DFT results

Formula  Symmetry  Theory  Electron mass (at 3° from the normal to the bc plane) [m_e]  Electron mass (along b) [m_e]  Electron mass (at 3° from c) [m_e]
PbMgCd2F8  P2/m  r2SCAN  0.80  1.0  1.1